First-principles data

gas-phase dissociative ionization e⁻ + InMe2(NiPr2) → InMe2 + NiPr2⁺ (rearranged) + 2 e⁻ / B2GP-PLYP-D3(BJ)//ωB97X-D3(BJ) (remark: not checked against measurements) / thermochemical threshold Eth(0 K) 7.78 eV
fragmentation of gas-phase CF3CH=CF2 into neutral CF2CHCF2 and the atomic fluorine anion upon electron capture, parent molecule: 1,1,3,3,3-pentafluoropropene / r²SCAN-D4//ωB97X-D3(BJ) (remark: not checked against measurements) / thermochemical threshold Eth(0 K) 1.51 eV
electron-induced heterolytic cleavage WFCl5 → WCl5⁺ + F⁻ in the gas phase / ωB97M-V//ωB97X-D3(BJ) (remark: not checked against measurements) / thermochemical threshold Eth(0 K) 9.06 eV
reaction SnH(OH)2(g) + e⁻ → Sn(OH)2(g) + H⁻(g) / ωB97M-V//ωB97X-D3(BJ) (remark: not checked against measurements) / thermochemical threshold Eth(0 K) 0.15 eV
the gas-phase dissociative ionization e⁻ + CrO2Cl(NH2) → CrO2Cl + NH2⁺ + 2 e⁻ / r²SCAN-D4//ωB97X-D3(BJ) (remark: not checked against measurements; the double hybrid and the other functionals disagree) / thermochemical threshold Eth(0 K) 14.24 eV
the gas-phase dissociative electron attachment e⁻ + Ti(MeCp)Cl3 → TiCl3⁻ + MeCp / ωB97M-V//ωB97X-D3(BJ) (remark: not checked against measurements) / thermochemical threshold Eth(0 K) 0.80 eV
dissociative ionization of gaseous SiFCl into SiF + Cl⁺ + 2 e⁻ by electron impact / r²SCAN-D4//ωB97X-D3(BJ) (remark: not checked against measurements) / thermochemical threshold Eth(0 K) 17.68 eV
reaction YCl3(g) + e⁻ → YCl2(g) + Cl⁻(g) / CCSD(T)//ωB97X-D3(BJ) (remark: not checked against measurements) / thermochemical threshold Eth(0 K) 1.78 eV
gas-phase DEA reaction ICl2 + e⁻ → ICl⁻ + Cl / ωB97M-V//ωB97X-D3(BJ) (remark: not checked against measurements) / thermochemical threshold Eth(0 K) -1.66 eV
dissociative ionization of gaseous Te(OH)2 to Te(OH)⁺ + OH + 2e⁻ by electron impact / PBE0-D3(BJ)//ωB97X-D3(BJ) (remark: not checked against measurements) / thermochemical threshold Eth(0 K) 11.35 eV
the gas-phase dissociative ionization e⁻ + MoBr(CO)3 → Mo(CO)3⁺ + Br + 2 e⁻ / r²SCAN-D4//ωB97X-D3(BJ) (remark: not checked against measurements) / thermochemical threshold Eth(0 K) 11.32 eV
dissociative ionization of gaseous CrBr3 into CrBr2 + Br⁺ + 2 e⁻ by electron impact / B2GP-PLYP-D3(BJ)//ωB97X-D3(BJ) (remark: not checked against measurements) / thermochemical threshold Eth(0 K) 13.99 eV
the gas-phase dissociative ionization e⁻ + GaF3(CO) → GaF2(CO)⁺ + F + 2 e⁻ / CCSD(T)//ωB97X-D3(BJ) (remark: not checked against measurements) / thermochemical threshold Eth(0 K) 13.62 eV
gas-phase dissociative electron attachment e⁻ + TaMeCl2 → TaMeCl⁻ + Cl / PBE0-D3(BJ)//ωB97X-D3(BJ) (remark: not checked against measurements; a ground state's spin is unsure) / thermochemical threshold Eth(0 K) 4.09 eV
gas-phase dissociative electron attachment e⁻ + SeMe → Se + CH3⁻ / CCSD(T)//ωB97X-D3(BJ) (remark: not checked against measurements) / thermochemical threshold Eth(0 K) 2.56 eV
gas-phase dissociative ionization e⁻ + iPrNH2 → CH3CH(CH2)NH2 + H⁺ + 2 e⁻, parent molecule: isopropylamine / CCSD(T)//ωB97X-D3(BJ) / thermochemical threshold Eth(0 K) 17.94 eV
the gas-phase dissociative electron attachment e⁻ + NsBu2 → CH3CH2CH(CH3)N + CH3CHCH2CH3⁻, parent molecule: di-sec-butylaminyl radical / PBE0-D3(BJ)//ωB97X-D3(BJ) (remark: not checked against measurements) / thermochemical threshold Eth(0 K) 3.36 eV
gas-phase dissociative ionization e⁻ + GeMe(OH)3 → Ge(OH)3⁺ + CH3 + 2 e⁻ / PBE0-D3(BJ)//ωB97X-D3(BJ) (remark: not checked against measurements) / thermochemical threshold Eth(0 K) 11.09 eV
gas-phase dissociative electron attachment e⁻ + TiCpMe3 → TiMe3 + Cp⁻ / ωB97M-V//ωB97X-D3(BJ) (remark: not checked against measurements) / thermochemical threshold Eth(0 K) 1.87 eV
dissociative ionization of gaseous TiOF into TiO + F⁺ + 2 e⁻ by electron impact / B2GP-PLYP-D3(BJ)//ωB97X-D3(BJ) (remark: not checked against measurements) / thermochemical threshold Eth(0 K) 23.16 eV
reaction OsOCl2(g) + e⁻ → OsOCl(g) + Cl⁻(g) / PBE0-D3(BJ)//ωB97X-D3(BJ) (remark: not checked against measurements; includes a large, rough spin-orbit shift) / thermochemical threshold Eth(0 K) 0.27 eV
gas-phase dissociative electron attachment e⁻ + SiCl2(NMe2)2 → SiCl(NMe2)2 + Cl⁻ / ωB97M-V//ωB97X-D3(BJ) (remark: not checked against measurements) / thermochemical threshold Eth(0 K) 1.44 eV
the gas-phase dissociative ionization e⁻ + As(NH2) → As + NH2⁺ + 2 e⁻ / r²SCAN-D4//ωB97X-D3(BJ) (remark: not checked against measurements; a ground state's spin is unsure) / thermochemical threshold Eth(0 K) 13.68 eV
the gas-phase dissociative electron attachment e⁻ + SiH3SiH → Si(SiH3)⁻ + H / ωB97M-V//ωB97X-D3(BJ) (remark: not checked against measurements) / thermochemical threshold Eth(0 K) 1.59 eV